First-principles data

| Formula | Symmetry | System | Method | Remark | Result |
|---|---|---|---|---|---|
| chalcopyrite zinc germanium dinitride | - | under biaxial strain of +1% in the (001) plane, other dimensions fixed | PET-OMat-S+D3(BJ) (machine-learned potential) | - | E(ε) − E(0) 2.582 meV per atom; mean in-plane stress (negative in compression) 3.515 GPa |
| MnPtCu2 | I4/mmm | +3% uniaxial strain along [110] | PET-OMat-S (machine-learned potential) | - | E(ε) − E(0) 5.555 meV per atom; uniaxial stress σ (positive in tension) 4.240 GPa |
| CuPt-ordered GaAlAs2 | R3m | +1.5% biaxial strain in the (0001) plane, other dimensions held | PBEsol | - | E(ε) − E(0) 5.104 meV per atom; mean in-plane stress (negative in compression) 2.479 GPa |
| Rb2TeO3 | P321 | +1.5% biaxial strain in the (0001) plane, other dimensions held | r2SCAN | - | E(ε) − E(0) 2.004 meV per atom; mean in-plane stress (negative in compression) 0.907 GPa |
| Cd$_2$Hg$_2$Mg$_2$S$_5$Te | C2 | under uniaxial strain of -1.5% in the [010] direction | PBEsol | - | E(ε) − E(0) 0.397 meV per atom; uniaxial stress σ (positive in tension) -0.323 GPa |
| CaO$_2$ (calcium dioxide) | Pna2$_1$ | (001) biaxial strain, ε = -3% | PET-OMat-S+D3(BJ) (machine-learned potential) | - | E(ε) − E(0) 12.33 meV per atom; mean in-plane stress (negative in compression) -5.304 GPa |
| AgAlSe$_4$Si | I-4 | under uniaxial strain of +2% in the [001] direction | PET-OMAD-S (machine-learned potential) | - | E(ε) − E(0) 1.050 meV per atom; uniaxial stress σ (positive in tension) 0.734 GPa |
| zinc blende cadmium(II) sulfide | F-43m | under uniaxial strain of -0.5% in the [001] direction | PET-OMat-S (machine-learned potential) | - | E(ε) − E(0) 0.043 meV per atom; uniaxial stress σ (positive in tension) -0.127 GPa |
| ordered AlP$_{0.5}$As$_{0.5}$ | P-4m2 | (110) biaxial strain, ε = -3% | r2SCAN | - | E(ε) − E(0) 16.81 meV per atom; mean in-plane stress (negative in compression) -4.281 GPa |
| Pb$_3$Se$_4$Sn$_2$Te | R3m | shear strain of +6.75% between the [0001] and [1-100] directions | HSE06 | doubtful: the cells may differ in a second way, such as a distortion that only some of them made, so their differences needn't come from the stated change | E(ε) − E(0) 13.91 meV per atom; shear stress σ$_s$ 2.511 GPa |
| delafossite CuO$_2$Sc | R-3m | under uniaxial strain of -1.2% in the [0001] direction | rigid-ion Morse (force field) | - | E(ε) − E(0) 2.767 meV per atom; uniaxial stress σ (positive in tension) -5.829 GPa |
| InGa3PAs3 | R3m | +1% uniaxial strain along [1-100] | CHGNet 0.3.0 (machine-learned potential) | - | E(ε) − E(0) 0.223 meV per atom; uniaxial stress σ (positive in tension) 0.304 GPa |